Simulation summary

* UMn intermetallic (Fd-3m, cubic), (1 1 0) surface plane: PBEsol surface energy 2.42 J/m²
* Cu2MgSiTe4 (I-42m, tetragonal), (1 0 3) surface plane: r2SCAN surface energy 0.42 J/m²
* ordered Sn0.25Si0.75 (P-4m2, tetragonal), (1 0 2) surface plane: r2SCAN (remark: may be polar) surface energy 1.13 J/m²
* triclinic BiNiO3, (0 1 0) surface plane: r2SCAN+U (remark: may be polar) surface energy 0.86 J/m²